Simulation summary

Q: What does r²SCAN give for Zr8Cr3Pt [C222] (remark: doubtful: it includes the strain energy of another functional's geometry)?
A: The formation energy is -0.02 eV per atom.

Q: What does LDA give for a 2D slab of ordered SnMoS2.5Se1.5 [Cm] (1 layer) (remark: doubtful: it includes the strain energy of another functional's geometry)?
A: The formation energy is -0.43 eV per atom.

Q: What does r2SCAN+SOC give for the (100) surface of BaAg2SiS2Te2 [C2] (17.8 Å film) (remark: doubtful: it includes the strain energy of another functional's geometry)?
A: The surface energy is 0.22 J/m².

Task: estimate the HSEsol result for a (10-11) film of Na2Li2PbSb2 (about 8 Å thick (on the ordered crystal's own axes)).
Answer: computed smallest direct gap 0.781 eV

Q: What does PET-OMat-S (machine-learned potential) give for Ga2Al5P5As2 [Cm]?
A: The formation energy is -0.53 eV per atom.

Task: estimate the LDA result for AgSbS2 (010) [P2/c] (11.4 Å film).
Answer: computed band gap 0.73 eV
In the lab, bulk AgSbS2 (phase not stated) shows a band gap of 1.72 eV.

Task: estimate the r²SCAN result for a neutral O interstitial in Ga7P3AsSb3 [Cm] (42-atom cell).
Answer: computed gap between filled and empty levels 0.039 eV

Task: estimate the GGA-PBEsol result for BaVS3 (110) [C222_1] (17.2 Å film).
Answer: surface energy 0.33 J/m²

Q: What does GGA-PBEsol give for an arsenic atom occupying an oxygen lattice site (site 1 of 3) in trilayer nickelate La4Ni3O8 (1 in 16) (remark: doubtful: the cells may differ in a second way, such as a distortion that only some of them made, so their differences needn't come from the stated change)?
A: The mean distance from the doped site to its 2 nearest neighbours is 2.308 Å and the change in volume per atom is 5.634 %.

Task: estimate the r2SCAN+rVV10 result for ordered Cd0.6Hg0.4Se [Imm2].
Answer: computed band gap 0.19 eV

Q: What does PET-OMat-S (machine-learned potential) give for TiNbMnRu [F-43m]?
A: The shear modulus (Hill average) is 95.81 GPa, the Young's modulus (Hill average) is 249.0 GPa, the elastic constant C11 is 386.8 GPa, the elastic constant C12 is 117.1 GPa, the elastic constant C44 is 76.01 GPa and the Poisson's ratio (Hill average) is 0.299.

Task: estimate the vdW-DF-cx result for SrIr2As2 [I4/mmm].
Answer: density of states within about 0.2 eV of the Fermi level 0.422 states/eV per atom

Task: estimate the HSE result for CsAgS3 (010) [C2/c] (12.9 Å film).
Answer: electron affinity 2.96 eV

Task: estimate the PET-OMat-S (machine-learned potential) result for CuAgZnZrSe4 [C2].
Answer: volume 25.2 Å³ per atom

Task: estimate the HSE12s result for an arsenic atom occupying a tin lattice site (site 3 of 4) in MgLa2Sn9 [P4/mmm] (1 in 18).
Answer: density of states within about 0.4 eV of the Fermi level 0.450 states/eV per atom

Q: What does GGA-PBEsol give for HfCoSi (010) [Pnma] (5.7 Å film)?
A: The density of states within about 0.2 eV of the Fermi level is 0.649 states/eV per atom.

Q: What does r²SCAN give for LaAlNb2O8 [P2] (remark: doubtful)?
A: The mean electron effective mass is 4.11 electron masses.

Task: estimate the BLYP result for Cu2P (111) [Fm-3m] (6.2 Å film).
Answer: work function 4.76 eV

Task: estimate the HISS result for a platinum atom occupying a rhodium lattice site (next to 8 Hf and 6 Rh) in Hf4MnRh3 [P4/mmm] (1 in 12).
Answer: density of states within about 0.4 eV of the Fermi level 0.477 states/eV per atom

Q: What does r²SCAN give for Ti2Pd5 (001) [C2/c] (3.5 Å film)?
A: The mean distance to the nearest neighbour is 2.368 Å, the distance between the film's outermost nuclei is 2.870 Å and the shortest distance between two atoms is 2.276 Å.

Q: What does optPBE-vdW give for AgCu3 [Imma] (remark: doubtful: it includes the strain energy of another functional's geometry)?
A: The formation energy is 0.08 eV per atom.

Q: What does r²SCAN give for V substituting for Zn in spinel ZnGa2O4 [Fd-3m] (1 in 4) (remark: doubtful: the moment doesn't fit the electron count, so bands are partly filled on this k-mesh)?
A: The net spin moment of the cell is 2.708 μB and the largest spin moment on one atom is 2.049 μB.

Task: estimate the PBEsol+DMFT result for YNbSi (100) [I4/mmm] (3.9 Å film).
Answer: largest lasting moment of a d shell in the paramagnet 0.328 μB, largest instantaneous moment of a d shell 1.788 μB and mass enhancement of the quasiparticles 1.099

Q: What does r²SCAN give for BaCaCo2O5 [P4/mmm]?
A: The density of states within about 0.4 eV of the Fermi level is 0.540 states/eV per atom, the spin polarisation near the Fermi level is -64.28 % and the largest spin moment on one atom is 2.662 μB.